{"formula": "SiGe3O8", "sg": "C2", "xc": "LAK", "remark": "doubtful: it includes the strain energy of another functional's geometry", "energy of formation [eV/atom]": -2.1}
{"formula": "B6P3AsSb2", "sg": "Pm, monoclinic", "xc": "SevenNet-0 (machine-learned potential)", "energy of formation [eV/atom]": 0.0}
{"formula": "CaSrSn2O6", "sg": "P4/mmm", "xc": "DFT (PBEsol)", "energy of formation [eV/atom]": -2.2}
{"formula": "TiAs", "sg": "P63/mmc, hexagonal", "xc": "DFT (PBEsol)", "energy of formation [eV/atom]": -0.9}
{"formula": "V2NbMo2C5", "sg": "I4/mmm", "xc": "PET-MAD-S 1.6 (machine-learned potential)", "energy of formation [eV/atom]": -0.3}
{"formula": "NbRu", "sg": "P63/mmc, hexagonal", "xc": "DFT (PBE)", "remark": "doubtful: it includes the strain energy of another functional's geometry", "energy of formation [eV/atom]": 0.2}
{"formula": "Ga4Se3Te3", "case": "sheet", "xc": "DFT (r2SCAN)", "energy of formation [eV/atom]": -0.4}
{"formula": "SiGe", "sg": "Imm2, orthorhombic", "xc": "PET-OMat-S (machine-learned potential)", "energy of formation [eV/atom]": 0.0}
{"formula": "PbSi", "sg": "I-4m2", "xc": "MACE-MPA-0 (machine-learned potential)", "energy of formation [eV/atom]": 0.6}
{"formula": "Ba2ZnTeO6", "sg": "Fm-3m, cubic", "xc": "DFT (PBE)", "remark": "doubtful: it includes the strain energy of another functional's geometry", "energy of formation [eV/atom]": -1.9}
{"formula": "Zn2BiBr", "sg": "R-3m, rhombohedral", "xc": "DFT (PBE)", "energy of formation [eV/atom]": -0.1}
{"formula": "GaAl2As2Sb", "sg": "P3m1, trigonal", "xc": "vdW-DF-cx", "energy of formation [eV/atom]": -0.3}